Task: estimate the r²SCAN+rVV10 result for a Ga atom (in CH5GaN; bonded to N and C, and to 2 N of the surface) of the adsorbed product of the step N-GaMe2* + NH3 → N-GaMe(NH2)* + CH4 (earlier: GaMe3 binds at N-H and loses Me as CH4) on (10-10)-oriented GaN whose outermost Ga atoms each carry one NH2 and whose outermost N atoms each carry one H (coverage 1.01 per nm²) (remark: the product may have lower forms).
Answer: bond length Ga-N 1.92 Å, bond length Ga-C 1.98 Å, shortest bond length Ga-N (to the surface) 1.97 Å, longest bond length Ga-N (to the surface) 1.99 Å and height above the adsorbate-free surface's top heavy atom 0.2 Å